Calculated properties

With MACE-MPA-0 (machine-learned potential), we obtain for Nb3TaMo4 [P4/mmm] (remark: without LO-TO splitting) a maximum zone-center phonon frequency (no LO-TO splitting) of 249 cm⁻¹.